Calculated properties

compound; symmetry; case; method; result; expt.
TiNiAl; Imma; (011) surface; r2SCAN; surface energy 2.31 J/m²; -
Al1 Be3 N4 O1 P1; P2₁; -; r²SCAN+rVV10; "hole self-trapping energy 0.52 eV; depth of the self-trapped hole's level 1.98 eV"; -
Ag16 Ge8 Hg7 Pd1 S32; P1; -; r²SCANh; "largest atomic moment 0.87 μB; magnetisation 0.02 T"; -
O4 Po1 Te1; Ima2; -; HSE06 with spin-orbit coupling where it matters, at 300 K; density-of-states mass of the electrons in HSE06 1.17 mₑ; -
Ba₂AgWO₆ (barium silver tungsten oxide); I4/m; neutral O vacancy, oxygen chemical potential at its upper limit; r2SCAN; formation energy 0.90 eV; -
RhPt5Ge2; Cm; -; LDA; volume 14.5 Å³ per atom; -
N10 O1 Ti10; P4/mmm; -; r2SCAN; magnetic moment 0.00 μB per atom; -
Bi₂MgO₅ (bismuth magnesium oxide); Pbca; -; r2SCAN; volume 14.0 Å³ per atom; -
PdSn₂ intermetallic; Pm-3m; -; r2SCAN; bulk modulus 77 GPa; -
LiHg₂AlO₄ (lithium mercury aluminum oxide); P2/c; -; r²SCAN, with faces that a learned potential relaxed and DFT didn't; formation energy of a 5 nm particle, from slabs that a learned potential relaxed and DFT didn't -1.496 eV per atom; -
ThAl₄C₄ (thorium aluminum carbide); I4/m; (110) surface plane; r²SCAN+rVV10; surface energy 2.00 J/m²; -
Sr4HgAs2S2; I4/mmm; -; HSE06; calculated band gap 0.80 eV; -
Yb₂C (ytterbium carbide); P-3m1; -; r2SCAN; bulk modulus 34 GPa; -
O4 Si1 Zn2; I-42d; -; HSE06; calculated least direct gap 4.83 eV; O4 Si1 Zn2 (willemite, R-3): band gap 5.4 eV
PbO (lead oxide); Imma; -; HSE06; calculated band gap 2.91 eV; PbO (litharge (α, tetragonal), P4/nmm): band gap 1.9 eV
MgBe₂Al₂N₄ (magnesium beryllium aluminum nitride); P-3m1; -; a search for surface states (r²SCAN); "calculated part of the gap that surface states fill 0.19 eV; calculated reach of filled surface states into the gap 0.00 eV; calculated reach of empty surface states into the gap 0.19 eV"; -